First-principles data

Q: What does r2SCAN on HSE06 geometries give for the complex formed by a scandium atom occupying a hafnium lattice site and a sulfur atom occupying an oxygen lattice site in monoclinic HfO2 (P2_1/c) (charge 0, spin 1/2, on the O site with 3 Hf at a mean 2.08 Å, about C1 symmetry, nucleus: O with 2 Hf at 2.04 to 2.07 Å and 1 Sc at 2.25 Å, 2.35 Å from the atom with the most spin) (remark: this charge is never the stable one; in a test radical the isotropic part was over 25% off the all-electron value)?
A: The isotropic ¹⁷O HFCC is -67.4 MHz and the ¹⁷O anisotropic HFCC A_aniso (A∥ = A_iso + 2A_aniso) is -44.7 MHz.

Task: estimate the HSE06 result for the complex formed by a fluorine atom occupying an oxygen lattice site and a carbon atom occupying an oxygen lattice site in HfO4Zr (Pc) (polar orthorhombic phase, Hf and Zr in alternate (001) planes, charge -2, spin 1/2, on the O site with 1 Hf and 2 Zr at a mean 2.11 Å and the O site with 2 Hf and 2 Zr at a mean 2.19 Å, about C1 symmetry, nucleus: O with 2 Zr at 2.01 to 2.20 Å and 1 Hf at 2.08 Å, 2.2 Å from the atom with the most spin).
Answer: isotropic ¹⁷O HFCC -5.72 MHz, ¹⁷O anisotropic HFCC A_aniso (A∥ = A_iso + 2A_aniso) -3.93 MHz, ¹⁷O NQCC 1.96 MHz, nuclear quadrupole coupling asymmetry η 0.40, N↑ − N↓ in the atom's Voronoi cell 0.058 electrons and s contribution to the site's PAW-sphere spin magnetisation 0.001 electrons

Q: What does r2SCAN on HSE06 geometries give for the complex formed by a magnesium atom occupying a gallium lattice site and a hafnium atom occupying a gallium lattice site in beta-Ga2O3 (charge +1, spin 1/2, on the Ga site with 6 O at a mean 2.00 Å and the Ga site with 6 O at a mean 2.00 Å, about C1 symmetry, nucleus: O with 3 Ga at 1.84 to 1.96 Å, 3.03 Å from the atom with the most spin) (remark: in a test radical the isotropic part was over 25% off the all-electron value)?
A: The isotropic ¹⁷O HFCC is -7.22 MHz and the ¹⁷O anisotropic HFCC A_aniso (A∥ = A_iso + 2A_aniso) is -7.40 MHz.

Q: What does HSE06 give for the complex formed by a gallium atom occupying an aluminum lattice site and a carbon atom occupying an oxygen lattice site in corundum (Al2O3) (charge +3, spin 1/2, about C1 symmetry, nucleus: O with 3 Al at 1.84 to 1.96 Å and 1 Ga at 1.91 Å, 2.58 Å from the atom with the most spin)?
A: The isotropic ¹⁷O HFCC is -17.2 MHz, the ¹⁷O anisotropic HFCC A_aniso (A∥ = A_iso + 2A_aniso) is -8.77 MHz, the ¹⁷O NQCC is 3.19 MHz, the nuclear quadrupole coupling asymmetry η is 0.41, the N↑ − N↓ in the atom's Voronoi cell is 0.048 electrons and the s contribution to the site's PAW-sphere spin magnetisation is 0.002 electrons.

Q: What does HSE06 give for the complex formed by a hafnium atom occupying a silicon lattice site and a germanium atom occupying a silicon lattice site in alpha-quartz O2Si (P3_221) (charge -1, spin 1/2, about C1 symmetry, nucleus: O with 1 Ge at 1.79 Å and 1 Hf at 1.92 Å, 1.79 Å from the atom with the most spin) (remark: a lower, rearranged state exists)?
A: The isotropic ¹⁷O HFCC is -11.4 MHz, the ¹⁷O anisotropic HFCC A_aniso (A∥ = A_iso + 2A_aniso) is -4.58 MHz, the ¹⁷O NQCC is -3.78 MHz, the nuclear quadrupole coupling asymmetry η is 0.34, the N↑ − N↓ in the atom's Voronoi cell is 0.026 electrons and the s contribution to the site's PAW-sphere spin magnetisation is 0.001 electrons.

Q: What does HSE06 give for the complex formed by an oxygen vacancy and a titanium atom occupying a zirconium lattice site in m-O2Zr (charge -1, spin 1/2, on the O site with 3 Zr at a mean 2.09 Å, about C1 symmetry, nucleus: O with 3 Zr at 2.12 to 2.20 Å and 1 Ti at 2.40 Å, 2.4 Å from the atom with the most spin)?
A: The isotropic ¹⁷O HFCC is -6.39 MHz, the ¹⁷O anisotropic HFCC A_aniso (A∥ = A_iso + 2A_aniso) is -0.64 MHz, the ¹⁷O NQCC is -0.81 MHz, the nuclear quadrupole coupling asymmetry η is 0.58, the N↑ − N↓ in the atom's Voronoi cell is 0.010 electrons and the s contribution to the site's PAW-sphere spin magnetisation is 0.001 electrons.

Q: What does PBEsol on HSE06 geometries give for Ga on Sn's site next to Nb on Sn's site in rutile SnO2 (P42/mnm) (charge +1, spin 1/2, about Cs symmetry, nucleus: O with 1 Ga at 2.17 Å and 2 Sn at 2.19 to 2.21 Å, with the most spin)?
A: The isotropic ¹⁷O HFCC is -17.4 MHz, the ¹⁷O anisotropic HFCC A_aniso (A∥ = A_iso + 2A_aniso) is -66.8 MHz, the ¹⁷O NQCC is -2.97 MHz and the N↑ − N↓ in the atom's Voronoi cell is 0.469 electrons.

Q: What does r2SCAN on HSE06 geometries give for Ca on Y's site next to Zr on Y's site in cubic Y2O3 (Ia-3) (charge +1, spin 1/2, on the Y site with 6 O at a mean 2.28 Å and the Y site with 6 O at a mean 2.28 Å, about C1 symmetry, nucleus: O with 3 Y at 2.24 to 2.29 Å and 1 Ca at 2.35 Å, 2.95 Å from the atom with the most spin) (remark: in a test radical the isotropic part was over 25% off the all-electron value)?
A: The isotropic ¹⁷O HFCC is -4.54 MHz and the ¹⁷O anisotropic HFCC A_aniso (A∥ = A_iso + 2A_aniso) is -6.45 MHz.